1. HfV3Si3Ge (Pm): PET-OMat-S (machine-learned potential) (remark: without LO-TO splitting) highest optical phonon frequency at Γ 461 1/cm